DFT results

crystal	symmetry	system	theory	remark	result
Ca2HoTaO6	P21/c, no. 14	-	HSE06	4f levels left out	computed smallest direct gap 5.75 eV
K7NaSn8O12	R32, no. 155	-	HSE06	-	heat of formation -1.41 eV/atom
Ta3CoGe2C	Fd-3m, no. 227	-	r²SCAN	-	heat of formation -0.42 eV/atom
Ga5As3S3	Pna21	Ge on As's site	the study of a defect (r²SCAN+rVV10, against HSE06's band edges, with one trapped carrier's self-interaction removed)	-	defect formation energy E_f (EF at midgap, most favorable chemical potentials) 0.73 eV
Ba3AuI5 (30-31) surface	P-6m2, no. 187	-	r²SCAN+rVV10	-	γ_surf 0.35 J m⁻²
Mg6AsPN2	Imm2, no. 44	-	G₀W₀@r²SCAN (with r²SCAN's spin-orbit coupling added)	-	computed spin-orbit-corrected G0W0 minimum direct gap 2.72 eV; smallest vertical gap minus band gap by single-shot GW including spin-orbit effects 0.00 eV
Mg4Co7Ge (101) surface	Amm2, no. 38	-	r²SCAN	-	γ_surf 1.66 J m⁻²
MgHg2CdTe4	I-42m, no. 121	-	HSE06	-	computed smallest direct gap 1.11 eV
WMoO6	P3	-	r²SCAN+U	-	magnetic moment per atom 0.00 μB/atom
K2V2Mo2SiO12	P212121, no. 19	-	r²SCAN+rVV10	-	shear modulus μ 34 GPa; modulus of elasticity 83 GPa
SrLaPTe	Pmmn, no. 59	-	HSE06+D3	-	volume 30.5 Å³/atom
Mg3Se2S	P63/mmc	(30-32) surface	r²SCAN	-	VBM depth below vacuum 4.99 eV
Cu4CdZnGe2O8	P2, no. 3	-	r²SCAN	-	volume 11.7 Å³/atom
rutile HfO2	P42/mnm	interstitial He	r²SCAN	in a cell of 12 atoms	binding energy of a single interstitial He atom -1.45 eV; partial atomic volume of a single added He atom 1.3 Å³
Ti3Au4C2	P63/mmc, no. 194	-	r²SCAN	-	volume 14.7 Å³/atom
Ta6Ir5Pt2Sn4Sb3	C2, no. 5	-	r²SCAN	-	heat of formation -0.58 eV/atom
LuMg2O2(BO3)	Pbam, no. 55	(201)-oriented surface	r²SCAN+rVV10	may be polar	γ_surf 1.39 J m⁻²
SrCa2MoO6	P-1	-	r²SCAN	-	magnetic moment per atom 0.00 μB/atom
Bi2MgTe4	C2/m, no. 12	-	r²SCAN+rVV10	-	volume 33.0 Å³/atom
ZnWN2 (0001) surface	R3m, no. 160	-	r²SCAN	may be polar	γ_surf 1.69 J m⁻²
Cs2NiPt3Ge4	I212121	(001) surface, no spin	r²SCAN	-	vacuum work function 1.13 eV
RbAgHfTe2S	P21/m, no. 11	-	r²SCAN	-	computed band gap 0.36 eV
HfNi	Pnma, no. 62	-	r²SCAN	-	root mean square Fermi velocity 3.37 10⁵ m/s; plasma frequency ωp along a 3.22 eV; ħω_p,b 3.11 eV; intraband plasma frequency for c-axis polarisation 3.59 eV
Ce6MgN8	Fm-3m, no. 225	-	r²SCAN	-	volumetric mass density 6.84 g/cm³; energy above the lowest-energy combination of other phases 240 meV/atom; energy of cohesion 5.56 eV/atom; electronic density of states at the Fermi level N(EF) 0.70 per eV per atom